When C on As's site in Ca5Sn2As6 in Pbam is calculated with derived from HSE06, and from a hydrogen-like model (on r2SCAN+rVV10's band mass), and from the study of a defect (r2SCAN+rVV10, against HSE06's band edges), the formation energy of ionised C at the valence-band top is 3.08 eV.